DFT results

## C8H10N2 [P2_1/c]
r2SCAN+rVV10 results
EFG tensor eigenvalue Vzz for N: -7.82 ×10²¹ V/m²
nitrogen electric field gradient (EFG) asymmetry parameter: 0.02
absolute value of the nuclear quadrupole coupling constant of nitrogen: 3.86 MHz
position of the highest-frequency peak in the nitrogen NQR spectrum: 2.92 MHz

## RuRhPt [I4mm]
DFT (r2SCAN) results
EFG tensor eigenvalue Vzz for Ru: -1.45 ×10²¹ V/m²
ruthenium electric field gradient (EFG) asymmetry parameter: 0.00
absolute value of the nuclear quadrupole coupling constant of ruthenium: 16.2 MHz
position of the highest-frequency peak in the ruthenium NQR spectrum: 4.85 MHz
EFG tensor eigenvalue Vzz for Rh: -1.33 ×10²¹ V/m²
rhodium electric field gradient (EFG) asymmetry parameter: 0.00

## Rb2RhF6 [P-3m1]
DFT (r2SCAN) results
EFG tensor eigenvalue Vzz for F: 16.6 ×10²¹ V/m²
fluorine electric field gradient (EFG) asymmetry parameter: 0.21

## Hf3InCN [P-3m1]
DFT (r2SCAN) results
EFG tensor eigenvalue Vzz for In: -23.5 ×10²¹ V/m²
indium electric field gradient (EFG) asymmetry parameter: 0.00
absolute value of the nuclear quadrupole coupling constant of indium: 439 MHz
position of the highest-frequency peak in the indium NQR spectrum: 73.1 MHz
EFG tensor eigenvalue Vzz for C: 0.63 ×10²¹ V/m²
carbon electric field gradient (EFG) asymmetry parameter: 0.00

## C6H6BrNO [P21/c]
r2SCAN+rVV10 results
EFG tensor eigenvalue Vzz for O: 25.3 ×10²¹ V/m²
oxygen electric field gradient (EFG) asymmetry parameter: 0.54
absolute value of the nuclear quadrupole coupling constant of oxygen: 15.6 MHz
position of the highest-frequency peak in the oxygen NQR spectrum: 4.46 MHz
EFG tensor eigenvalue Vzz for N: 3.31 ×10²¹ V/m²
nitrogen electric field gradient (EFG) asymmetry parameter: 0.24

## RbCrMoF6 [C2/c]
r2SCAN+U results
EFG tensor eigenvalue Vzz for Rb: -4.97 ×10²¹ V/m²
rubidium electric field gradient (EFG) asymmetry parameter: 0.07
absolute value of the nuclear quadrupole coupling constant of rubidium: 16.0 MHz
position of the highest-frequency peak in the rubidium NQR spectrum: 8.03 MHz
EFG tensor eigenvalue Vzz for Cr: -7.30 ×10²¹ V/m²
chromium electric field gradient (EFG) asymmetry parameter: 0.24

## Bi2MnRuO8 [Cmmm]
r2SCAN+U results
EFG tensor eigenvalue Vzz for Bi: -20.1 ×10²¹ V/m²
bismuth electric field gradient (EFG) asymmetry parameter: 0.92
absolute value of the nuclear quadrupole coupling constant of bismuth: 205 MHz
position of the highest-frequency peak in the bismuth NQR spectrum: 31.7 MHz
EFG tensor eigenvalue Vzz for Mn: 0.65 ×10²¹ V/m²
manganese electric field gradient (EFG) asymmetry parameter: 0.66

## LaYGa2O6 [Pmc21]
DFT (r2SCAN) results
EFG tensor eigenvalue Vzz for La: -12.1 ×10²¹ V/m²
lanthanum electric field gradient (EFG) asymmetry parameter: 0.74
absolute value of the nuclear quadrupole coupling constant of lanthanum: 60.3 MHz
position of the highest-frequency peak in the lanthanum NQR spectrum: 12.2 MHz
EFG tensor eigenvalue Vzz for Y: -6.46 ×10²¹ V/m²
yttrium electric field gradient (EFG) asymmetry parameter: 0.13